Calculated properties

According to RPBE ΔSCF on r2SCAN+rVV10 geometries, a surface Ir atom (bonded to 9 Ir, and to F of the adsorbate; 1.2 Å below the adsorbate-free surface's top heavy atom; one of 2 alike) beside intact adsorbed WF6 on Ir(111), with a quarter layer of O in fcc hollows (2×2) (coverage 0.98 per nm²) (remark: its lab check passed, but had no case like this; partly dissociated, with a bond stretched by over 18%; a bond of the surface opens) has an Ir 4f7/2 core-electron binding energy (CEBE) from E_F on a scale anchored to one measured line of 60.63 eV and a ΔBE(Ir 4f7/2) vs. the substrate peak of -0.18 eV.